First-principles data

| Compound | Symmetry | Theory | Result |
|---|---|---|---|
| Cr₄ZnC₂P | P6̄m2 | r2SCAN | maximum spin moment within an atomic sphere 1.89 μB; energy difference E_non-AM − E_AM between the most stable non-altermagnetic and altermagnetic orders -20 meV per magnetic atom |
| PuS (plutonium monosulfide) | R3̄m | r2SCAN | maximum spin moment within an atomic sphere 4.88 μB |
| Tl₃NpSb₃S₈ | R3̄m | r2SCAN+rVV10 | maximum spin moment within an atomic sphere 2.95 μB |
| Na3PuO4(O2) | P21/c | r2SCAN | maximum spin moment within an atomic sphere 1.01 μB; energy difference E_non-AM − E_AM between the most stable non-altermagnetic and altermagnetic orders -1.4 meV per magnetic atom |
| YCoAl | Pnma | r2SCAN | maximum spin moment within an atomic sphere 0.96 μB |
| BaYCuCoO₅ | P4/nmm | r2SCAN+U | maximum spin moment within an atomic sphere 2.71 μB |
| Mn₂Si | Immm | r2SCAN | maximum spin moment within an atomic sphere 3.05 μB |
| CoNiIr₄ | Cmc2₁ | r2SCAN | maximum spin moment within an atomic sphere 1.92 μB; energy difference E_non-AM − E_AM between the most stable non-altermagnetic and altermagnetic orders -3.9 meV per magnetic atom |
| Rb₂NaAmCl₆ | C2/m | r2SCAN+rVV10 | maximum spin moment within an atomic sphere 5.71 μB |
| LiMn(PO4)F | P-1 | r2SCAN+U | maximum spin moment within an atomic sphere 3.39 μB |
| MnTe₆O₁₃ | R3̄ | r2SCAN+U | maximum spin moment within an atomic sphere 4.22 μB |
| Tl₄PbPu₃O₁₂ | Im3̄m | r2SCAN+U | maximum spin moment within an atomic sphere 1.97 μB |
| TaVRh₂ | P4/mmm | r2SCAN | maximum spin moment within an atomic sphere 1.03 μB |
| Ti₄Cr₂C₃P₃ | C2/c | r2SCAN | maximum spin moment within an atomic sphere 1.69 μB; energy difference E_non-AM − E_AM between the most stable non-altermagnetic and altermagnetic orders -116 meV per magnetic atom |
| K3MoCl6 | P21/c | r2SCAN+U+rVV10 | maximum spin moment within an atomic sphere 2.17 μB; average spin splitting in the highest 1 eV of occupied states 0.011 eV; average spin splitting in the lowest 1 eV of unoccupied states 0.009 eV; energy difference E_non-AM − E_AM between the most stable non-altermagnetic and altermagnetic orders 0.3 meV per magnetic atom |
| La₃Co₄Ga₄ | I4̄3m | r2SCAN | maximum spin moment within an atomic sphere 1.28 μB; energy difference E_non-AM − E_AM between the most stable non-altermagnetic and altermagnetic orders -2.2 meV per magnetic atom |